DFT results

With r²SCAN, against HSE06's band edges, we obtain for Na at the Sr position (Na_{Sr}) in strontium dialuminate (SrAl4O7) (No. 15) an acceptor charge transition level referenced to the VBM of 1.68 eV and a distance of the deepest charge transition level from the closer band edge of 1.68 eV.

With DFT (r2SCAN), we obtain for Cs8Cd7In8ReF48 (No. 8) a G-modulus of 17 GPa and an E of 43 GPa.

Calculations on Ca3YNi8 (No. 160) with DFT (LDA) yield a ρ of 6.67 g/cm³, a decomposition energy ΔE_d (compound minus competing phases) of 2 meV atom⁻¹ and a DOS at the Fermi level of 1.22 per eV per atom.

Calculations on interstitial B in Sc2Zr3N4 (P-3m1) with DFT (r2SCAN) yield a binding energy of a single interstitial B atom of 1.03 eV, a volume change on inserting one B atom of 5.7 Å^3 and a net spin moment change of the simulation cell after inserting one boron atom of -3.7 μB.

Calculations on the (110) surface of Ti3Ge (I-4) with r²SCAN+rVV10 yield a γ_surf of 2.00 J/m^2.

With DFT-PBEsol, we obtain for HfNi4Pd (No. 216) a magnetization M of 0.00 Bohr magnetons per atom.

With r²SCANh, we obtain for TaCr11Si24 (No. 22) a calculated VBM–CBM gap of 0.00 eV.

With r²SCAN+rVV10, we obtain for SiSe (Cmc21) a G-modulus of 21 GPa and an E of 51 GPa.

With DFT (r2SCAN), we obtain for LaPt4Zn6 (No. 187) an average volume per atom of 16.9 Å3/atom.

With DFT (r2SCAN), we obtain for the C15b Laves phase CaMgNi4(100) surface a γ_surf of 1.55 J/m^2.

Calculations on Mo3NiB3 (Cmcm) with DFT (r2SCAN) yield a G-modulus of 202 GPa and an E of 501 GPa.

With DFT (r2SCAN), we obtain for the Pd13Al2(1-21) surface (No. 2) a γ_surf of 1.51 J/m^2.

Calculations on TaMo3B2C2 (No. 38) with DFT (r2SCAN) yield a G-modulus of 214 GPa and an E of 528 GPa.

Calculations on defect chalcopyrite mercury selenogallate with r²SCAN+rVV10 yield a G-modulus of 21 GPa and an E of 55 GPa.

Calculations on orthorhombic CZGeS with DFT (r2SCAN) yield an electronic contribution to the dielectric constant from r2SCAN of 7.44. As measured, Cu2ZnGeS4 (phase not stated) has an electronic permittivity of 6.3 (Sellmeier extrapolation to infinite wavelength, spectroscopic ellipsometry).

With r²SCAN+rVV10, we obtain for the Ag8Cd3AuGe4Te12Se4(10-1) surface (No. 8) a γ_surf of 0.39 J/m^2.